DFT results

| Compound | Case | Theory | Remark | Core-level Zn 2p binding-energy shift (relative to its element's mean in the defect-free film) [eV] |
|---|---|---|---|---|
| amorphous InGaZnO4 of low density (5.24 g/cm³) | Zn atom (neighbours O at 1.93, 1.96 and 2.00 Å; H at 1.62 Å; nearest metal Ga at 2.95 Å; 1.62 Å from the defect) at an O vacancy holding one H (charge +1; as H on metal; the missing O was bonded to 1 Ga and 2 Zn; nearest metals Ga at 1.6 Å, Zn at 2.0 Å, Zn at 2.1 Å, Zn at 3.4 Å and Ga at 3.6 Å) | r2SCAN ΔSCF | not checked against measurements; a learned potential made the glass; without the cell's charged background, about 0.2 eV higher per unit of positive charge | 0.15 |